Simulation summary

We ran r²SCAN with spin–orbit coupling on AlPt2Ti2Sb in I-42d, tetragonal and found that its r2SCAN gap with SOC is 0.84 eV.
When SrRhNpO6 in P-31c is calculated with r²SCAN with spin–orbit coupling, the r2SCAN gap with SOC is 0.18 eV.
When Na6HgBr6Cl2 in Fm-3m is calculated with r²SCAN with spin–orbit coupling, the r2SCAN gap with SOC is 2.37 eV.
When InLiTeS4 in Imma, orthorhombic is calculated with r²SCAN with spin–orbit coupling, the r2SCAN gap with SOC is 0.91 eV.